Calculated properties

MgCdC3 (space group P2/c, #13), 2/2 SL; PBEsol; volume per atom 11.9 Å3/atom
damiaoite (PtIn2); PBEsol; E_f -0.48 eV atom⁻¹